Within r2SCAN+rVV10, amorphous 39.9Al<sub>2</sub>O<sub>3</sub>–60.1CaO (mol%) (remark: a learned potential made the glass) is found to have a mass density of 2.932 g cm⁻³, an E of 96.1 GPa, a mean number of nearest neighbours around a cation of 4.94, an average bond length d<sub>avg</sub> of 2.094 angstrom and an energy of formation of -3.28 eV/atom.